DFT results

Fe<sub>2</sub>Ag<sub>2</sub>Sr<sub>3</sub>O<sub>5</sub>Se<sub>2</sub> (I4/mmm, No. 139) by r²SCAN -> electrons per atom (filled shells, Se 4p) 5.1, band centre from the valence band top (filled shells, Se 4p) -2.31 eV
GaNb<sub>4</sub>C<sub>2</sub> (Cmcm, No. 63) by r²SCAN -> electrons per atom (filled shells, Nb 4d) 4.1, band centre from the Fermi level (filled shells, Nb 4d) -3.07 eV, electrons per atom (filled shells, Ga 4s) 1.1, band centre from the Fermi level (filled shells, Ga 4s) -7.32 eV, electrons per atom (filled shells, Ga 4p) 2.3, band centre from the Fermi level (filled shells, Ga 4p) -2.93 eV
LaPdAuSn (P63mc) by r²SCAN -> electrons per atom (filled shells, Au 5d) 9.6, band centre from the Fermi level (filled shells, Au 5d) -4.90 eV, electrons per atom (filled shells, Sn 5s) 1.4, band centre from the Fermi level (filled shells, Sn 5s) -7.59 eV, electrons per atom (filled shells, Sn 5p) 2.9, band centre from the Fermi level (filled shells, Sn 5p) -2.67 eV
AlZr<sub>4</sub>C<sub>2</sub> (Cmcm, No. 63) by r²SCAN -> electrons per atom (filled shells, Zr 4d) 2.9, band centre from the Fermi level (filled shells, Zr 4d) -2.13 eV, electrons per atom (filled shells, Al 3p) 2.4, band centre from the Fermi level (filled shells, Al 3p) -1.80 eV, electrons per atom (filled shells, C 2p) 3.3, band centre from the Fermi level (filled shells, C 2p) -2.79 eV
Fe<sub>6</sub>CN (R-3, No. 148) by r²SCAN -> electrons per atom (filled shells, Fe 3d) 6.6, band centre from the Fermi level (filled shells, Fe 3d) -2.99 eV, electrons per atom (filled shells, C 2p) 3.5, band centre from the Fermi level (filled shells, C 2p) -5.93 eV, electrons per atom (filled shells, N 2p) 4.3, band centre from the Fermi level (filled shells, N 2p) -6.97 eV
AlIrRhY<sub>2</sub> (Imm2, No. 44) by r²SCAN -> electrons per atom (filled shells, Al 3p) 2.1, band centre from the Fermi level (filled shells, Al 3p) -3.22 eV
Al<sub>4</sub>GaZn<sub>3</sub>Ca<sub>2</sub> (P-4m2, No. 115) by r²SCAN -> electrons per atom (filled shells, Al 3p) 2.9, band centre from the Fermi level (filled shells, Al 3p) -2.79 eV
MnNiCuSe<sub>3</sub> (P2<sub>1</sub>/m, No. 11) by r2SCAN+rVV10 -> electrons per atom (filled shells, Cu 3d) 9.6, band centre from the Fermi level (filled shells, Cu 3d) -2.80 eV, electrons per atom (filled shells, Ni 3d) 8.7, band centre from the Fermi level (filled shells, Ni 3d) -2.31 eV, electrons per atom (filled shells, Mn 3d) 5.5, band centre from the Fermi level (filled shells, Mn 3d) -3.12 eV
K2Hg(SeO3)2 (R-3m) by r²SCAN -> electrons per atom (filled shells, O 2p) 5.0, band centre from the valence band top (filled shells, O 2p) -2.41 eV
InAg<sub>7</sub>Mg<sub>2</sub>Sb<sub>2</sub> (Cmmm, No. 65) by r²SCAN -> electrons per atom (filled shells, Ag 4d) 9.8, band centre from the Fermi level (filled shells, Ag 4d) -4.97 eV, electrons per atom (filled shells, In 5s) 1.4, band centre from the Fermi level (filled shells, In 5s) -5.87 eV, electrons per atom (filled shells, In 5p) 2.5, band centre from the Fermi level (filled shells, In 5p) -3.36 eV
PtPd<sub>2</sub>Co (P4mm, No. 99) by r²SCAN -> electrons per atom (filled shells, Co 3d) 7.6, band centre from the Fermi level (filled shells, Co 3d) -2.85 eV, electrons per atom (filled shells, Pd 4d) 9.3, band centre from the Fermi level (filled shells, Pd 4d) -2.75 eV, electrons per atom (filled shells, Pt 5d) 9.0, band centre from the Fermi level (filled shells, Pt 5d) -3.48 eV
ZnPd<sub>7</sub> (I4/mmm, No. 139) by r²SCAN -> electrons per atom (filled shells, Pd 4d) 9.3, band centre from the Fermi level (filled shells, Pd 4d) -2.55 eV, electrons per atom (filled shells, Zn 3d) 10, band centre from the Fermi level (filled shells, Zn 3d) -6.94 eV
CuAu3Al2 (Imma) by r²SCAN -> electrons per atom (filled shells, Cu 3d) 9.8, band centre from the Fermi level (filled shells, Cu 3d) -2.75 eV, electrons per atom (filled shells, Au 5d) 9.6, band centre from the Fermi level (filled shells, Au 5d) -5.76 eV, electrons per atom (filled shells, Al 3p) 2.5, band centre from the Fermi level (filled shells, Al 3p) -4.94 eV
AgLiTeCl<sub>6</sub> (P-31c, No. 163) by r2SCAN+rVV10 -> electrons per atom (filled shells, Ag 4d) 9.9, band centre from the valence band top (filled shells, Ag 4d) -1.86 eV, electrons per atom (filled shells, Te 5s) 2.0, band centre from the valence band top (filled shells, Te 5s) -10.93 eV, electrons per atom (filled shells, Te 5p) 2.6, electrons per atom (filled shells, Cl 3p) 5.5
GePO3F (P21/c) by r2SCAN+rVV10 -> electrons per atom (filled shells, Ge 4s) 1.7, band centre from the valence band top (filled shells, Ge 4s) -3.91 eV, electrons per atom (filled shells, Ge 4p) 1.2, band centre from the valence band top (filled shells, Ge 4p) -3.50 eV, electrons per atom (filled shells, P 3p) 1.0, band centre from the valence band top (filled shells, P 3p) -6.37 eV
NiSr<sub>2</sub>SbO<sub>6</sub> (I4/m, No. 87) by r2SCAN+U -> electrons per atom (filled shells, O 2p) 5.2, band centre from the valence band top (filled shells, O 2p) -2.19 eV
Mg3InSn2 (Cmmm) by r²SCAN -> electrons per atom (filled shells, Sn 5p) 3.3, band centre from the Fermi level (filled shells, Sn 5p) -3.01 eV
Ca2CuIn8 (P4/mmm) by r²SCAN -> electrons per atom (filled shells, Cu 3d) 9.7, band centre from the Fermi level (filled shells, Cu 3d) -3.52 eV, electrons per atom (filled shells, In 5s) 1.3, band centre from the Fermi level (filled shells, In 5s) -5.28 eV, electrons per atom (filled shells, In 5p) 2.1, band centre from the Fermi level (filled shells, In 5p) -2.99 eV
RuNiF<sub>5</sub> (C2/c, No. 15) by r2SCAN+U -> electrons per atom (filled shells, Ni 3d) 8.1, band centre from the valence band top (filled shells, Ni 3d) -4.46 eV, electrons per atom (filled shells, Ru 4d) 6.0, band centre from the valence band top (filled shells, Ru 4d) -2.49 eV, electrons per atom (filled shells, F 2p) 5.6, band centre from the valence band top (filled shells, F 2p) -5.68 eV
Ni<sub>6</sub>Sr<sub>3</sub>Sb<sub>4</sub>As<sub>2</sub> (Immm, No. 71) by r²SCAN -> electrons per atom (filled shells, As 4s) 1.7, band centre from the Fermi level (filled shells, As 4s) -11.92 eV, electrons per atom (filled shells, As 4p) 4.0, band centre from the Fermi level (filled shells, As 4p) -4.18 eV
YSc4Sb5 (Immm) by r2SCAN+rVV10 -> electrons per atom (filled shells, Y 4d) 2.1, electrons per atom (filled shells, Sc 3d) 1.8, band centre from the Fermi level (filled shells, Sc 3d) -2.15 eV, electrons per atom (filled shells, Sb 5s) 1.6, band centre from the Fermi level (filled shells, Sb 5s) -9.30 eV, electrons per atom (filled shells, Sb 5p) 4.0
NbTi (Pmma, No. 51) by r²SCAN -> electrons per atom (filled shells, Ti 3d) 2.8, band centre from the Fermi level (filled shells, Ti 3d) -1.19 eV, electrons per atom (filled shells, Nb 4d) 4.4, band centre from the Fermi level (filled shells, Nb 4d) -1.60 eV
In2NiDy (Cmcm) by r²SCAN -> electrons per atom (filled shells, In 5p) 2.3, band centre from the Fermi level (filled shells, In 5p) -2.87 eV
Cu<sub>5</sub>Pd<sub>6</sub>Ge (Cmmm, No. 65) by r²SCAN -> electrons per atom (filled shells, Ge 4p) 2.7, band centre from the Fermi level (filled shells, Ge 4p) -4.74 eV